Computed values

Crystal	System	Method	Remark	(+5/+3) charge transition level above the VBM of amorphous InGaZnO4 [eV]
C on O's site with added F near the interface of amorphous SiO2 on amorphous InGaZnO4 (model 2)	3.7 Å into the amorphous InGaZnO4 from interface 1	HISS	one site in one model; the glass itself may hold the carrier; includes a wider rearrangement of the stack; an unsure charge correction; the same calculation in HSE06 missed its lab check	3.25